{"formula": "SnIn2STe2", "sg": "P3m1", "case": "constrained to the In2GeSTe2 lattice", "xc": "HSE06 hybrid DFT", "computed E_gap [eV]": 0.0}
{"formula": "CrVCoSi", "sg": "F-43m", "xc": "DFT (PBEsol)", "mean atomic volume [Å3/atom]": 11}
{"formula": "TaRuAs", "sg": "F-43m", "case": "-1.5% biaxial strain in the (111) plane", "xc": "r2SCAN meta-GGA", "mean atomic volume [Å3/atom]": 17}
{"formula": "MnBaGe", "sg": "P4/nmm", "case": "pressurized to 2 GPa", "xc": "r2SCAN meta-GGA", "remark": "doubtful: it relaxed to a cell whose proportions differ from the given one's by over 8%", "magnetic moment [Bohr magnetons per atom]": 1.3}
{"formula": "Sr4S2BrCl3", "sg": "Cm", "xc": "optB88-vdW", "formation energy [eV atom⁻¹]": -2.6}
{"formula": "double perovskite Sr2AlTaO6", "sg": "Fm-3m", "case": "+2.4% uniaxial strain along [001]", "xc": "PET-OMat-S (machine-learned potential)", "mean atomic volume [Å3/atom]": 12}
{"formula": "Ca6Sn2NF", "sg": "Fm-3m", "xc": "B3PW91", "computed E_gap [eV]": 1.0}
{"formula": "Si4Ge3Sn", "sg": "Pm", "xc": "r²SCAN-L", "formation energy [eV atom⁻¹]": 0.1}
{"formula": "AgNa2AsSe4", "sg": "I-4", "xc": "MACE-MPA-0 (machine-learned potential)", "single-crystal elastic constant C44 [GPa]": 5.44, "Poisson's ratio from the Hill-averaged bulk and shear moduli": 0.396, "polycrystalline longitudinal sound velocity [km s⁻¹]": 2.593, "polycrystalline shear wave velocity [km s⁻¹]": 1.076, "Debye temperature from elastic constants [K]": 120.6}
{"formula": "beta-krypton(II) fluoride", "case": "pressurized to 0.5 GPa", "xc": "r²SCAN+rVV10", "mean atomic volume [Å3/atom]": 19}
{"formula": "Cd4SSeTe2", "sg": "I-42m", "xc": "r2SCAN meta-GGA", "formation energy [eV atom⁻¹]": -0.7}
{"formula": "ZnPd3", "sg": "Pm-3m", "case": "+0.75% (001) biaxial strain", "xc": "r2SCAN meta-GGA", "remark": "without LO-TO splitting", "top zone-centre optical mode [1/cm]": 221}